With DFT-r2SCAN, we obtain for zinc-blende ZnSe an electron mass in the lightest direction of 0.13 mₑ, an electron mass in the heaviest direction of 0.13 mₑ, a density-of-states mass of the electrons of 0.13 mₑ, an electrons' distance to the next band at their edge of 4.45 eV, an electrons' least distance to the next band, among the states near their edge of 4.30 eV and a hole mass in the lightest direction of 0.65 mₑ. Experiment gives ZnSe (F-43m) an electron mass of 0.14 m_e (zincblende, 300 K) and a hole mass of 0.6 m_e (zincblende, 300 K).